Computed values

Crystal, Symmetry, Functional, Calculated band gap [eV]
Pb5SnS6, P4/mmm, HISS, 0.5
GaNbO4, P2/c, DFT-HSE06, 4.8